## Hf4Mn (No. 87), V_Hf (q = 0) defect, Hf-rich limit, 25-atom supercell
MACE-MPA-0 (machine-learned potential) results
defect formation enthalpy ΔH_f: 2.43 eV

## K2UO4 (I4/mmm), (001) surface, 19.8 Å film
r²SCAN results
E_vac − E_CBM: 1.99 eV